Calculated properties

1. Rb3Ti2Cl9 in Cmc21: r2SCAN+U+rVV10 average Bader volume of Rb 27.6 Å³, average Bader volume of Ti 9.4 Å³, average Bader volume of Cl 30.5 Å³
2. La₂Pd₆B in P3̄m1: DFT (r2SCAN) average Bader volume of La 19.1 Å³, average Bader volume of Pd 19.1 Å³, average Bader volume of B 7.2 Å³
3. SrGeTe₃ in P2₁/c: r2SCAN+rVV10 average Bader volume of Sr 21.2 Å³, average Bader volume of Ge 20.6 Å³, average Bader volume of Te 46.0 Å³
4. NaAg₂IrBr₈ in P1̄: r2SCAN+rVV10 average Bader volume of Na 9.4 Å³, average Bader volume of Ag 18.4 Å³, average Bader volume of Ir 16.1 Å³, average Bader volume of Br 32.3 Å³
5. DyMnB₄ in Pbam: DFT (r2SCAN) average Bader volume of Dy 13.3 Å³, average Bader volume of Mn 9.6 Å³, average Bader volume of B 8.8 Å³
6. La₃SbO₇ in Cmcm: DFT (r2SCAN) average Bader volume of La 18.6 Å³, average Bader volume of Sb 9.4 Å³, average Bader volume of O 14.8 Å³
7. HfAu₄ in Pnma: DFT (r2SCAN) average Bader volume of Hf 12.6 Å³, average Bader volume of Au 19.1 Å³
8. Hf2Ni5Cu2 in C2/m: DFT (r2SCAN) average Bader volume of Hf 13.1 Å³, average Bader volume of Ni 12.9 Å³, average Bader volume of Cu 12.0 Å³
9. Eu2H2BrCl in P4mm: DFT (r2SCAN) average Bader volume of Eu 19.7 Å³, average Bader volume of H 9.9 Å³, average Bader volume of Br 31.6 Å³, average Bader volume of Cl 27.7 Å³
10. Ti4GeSiN2 in P-6m2: DFT (r2SCAN) average Bader volume of Ti 9.2 Å³, average Bader volume of Ge 20.4 Å³, average Bader volume of Si 19.9 Å³, average Bader volume of N 11.3 Å³
11. FeCo₅ in P6̄2m: DFT (r2SCAN) average Bader volume of Fe 10.5 Å³, average Bader volume of Co 10.9 Å³
12. K₂Ti(OH)₆ in R3̄: r2SCAN+rVV10 average Bader volume of K 19.5 Å³, average Bader volume of Ti 6.9 Å³, average Bader volume of O 16.9 Å³, average Bader volume of H 3.0 Å³